Bi4PtPd3Gd4 (P-43m) by PET-OMat-S (machine-learned potential) => volume per atom 25.9 Å3/atom
V2B (I4/mcm) by LDA => electronic density of states near the Fermi level (within about 0.4 eV) 0.583 states/eV per atom
NiPtGe2Si2 (R-3m) by PBEsol => volume per atom 15.6 Å3/atom
CoHf2N (Cmcm), -0.8% uniaxial deformation along [010] by HSEsol => volume per atom 13.4 Å3/atom